First-principles data

| crystal | space group | case | theory | remark | result |
|---|---|---|---|---|---|
| ZrRuCoAl | F-43m | - | PBEsol | - | elastic constant C$_{44}$ 93.24 GPa; Poisson's ratio ν$_H$ in the Hill approximation 0.286; longitudinal acoustic velocity (polycrystalline average) 6.340 km s⁻¹; speed of sound (shear waves, polycrystal) 3.470 km s⁻¹; θ$_D$ from the mean sound velocity 474.6 K |
| HfInAlMgO$_6$ | R3 | - | MACE-MPA-0 (machine-learned potential) | - | elastic constant C$_{44}$ 69.29 GPa; Poisson's ratio ν$_H$ in the Hill approximation 0.296; longitudinal acoustic velocity (polycrystalline average) 6.508 km s⁻¹; speed of sound (shear waves, polycrystal) 3.501 km s⁻¹; θ$_D$ from the mean sound velocity 518.1 K |
| Ir$_2$V$_3$Ti$_3$ | R32 | - | MACE-MPA-0 (machine-learned potential) | - | elastic constant C$_{44}$ 63.01 GPa; Poisson's ratio ν$_H$ in the Hill approximation 0.336; longitudinal acoustic velocity (polycrystalline average) 5.095 km s⁻¹; speed of sound (shear waves, polycrystal) 2.533 km s⁻¹; θ$_D$ from the mean sound velocity 348.8 K |
| InNi$_2$PtSc$_4$ | R$\bar{3}$m | - | MACE-MPA-0 (machine-learned potential) | - | elastic constant C$_{44}$ 22.46 GPa; Poisson's ratio ν$_H$ in the Hill approximation 0.348; longitudinal acoustic velocity (polycrystalline average) 4.390 km s⁻¹; speed of sound (shear waves, polycrystal) 2.120 km s⁻¹; θ$_D$ from the mean sound velocity 270.1 K |
| Bi$_2$CaCu$_2$Na$_2$ | R$\bar{3}$m | - | PET-MAD-S 1.6 (machine-learned potential) | - | elastic constant C$_{44}$ 19.31 GPa; Poisson's ratio ν$_H$ in the Hill approximation 0.221; longitudinal acoustic velocity (polycrystalline average) 3.295 km s⁻¹; speed of sound (shear waves, polycrystal) 1.973 km s⁻¹; θ$_D$ from the mean sound velocity 222.7 K |
| Na2TiN2 | P-3m1 | on the lattice of Cu2TiN2 | PBEsol | doubtful: the result may have an error that comes from the set-up or the analysis | elastic constant C$_{44}$ 69.18 GPa |
| ScPt2Zn2 | P4/mmm | - | MACE-MPA-0 (machine-learned potential) | - | elastic constant C$_{44}$ 40.55 GPa; Poisson's ratio ν$_H$ in the Hill approximation 0.374; longitudinal acoustic velocity (polycrystalline average) 3.715 km s⁻¹; speed of sound (shear waves, polycrystal) 1.667 km s⁻¹; θ$_D$ from the mean sound velocity 217.3 K |
| MoCrNb$_2$ | P4/mmm | - | MACE-MPA-0 (machine-learned potential) | - | elastic constant C$_{44}$ 41.00 GPa; Poisson's ratio ν$_H$ in the Hill approximation 0.363; longitudinal acoustic velocity (polycrystalline average) 6.282 km s⁻¹; speed of sound (shear waves, polycrystal) 2.915 km s⁻¹; θ$_D$ from the mean sound velocity 387.4 K |